Q: What does r²SCANh give for BeMnAlBO6 in P2_1/c, no. 14?
A: The theoretical minimum direct band gap is 2.90 eV, the mass density is 4.19 g/cc and the energy relative to competing phases is 66 meV/atom.

Task: estimate the r²SCAN+rVV10 result for Li11MgFe12Se12S12 in C2.
Answer: E_form -0.85 eV/atom

Q: What does r2SCAN meta-GGA give for Mg2CoNi3 in R-3m, no. 166?
A: The total magnetic moment per atom is 0.47 Bohr magnetons per atom.

Task: estimate the r2SCAN meta-GGA result for Sr3Sc3Sb4 in P2/m.
Answer: E_form -1.07 eV/atom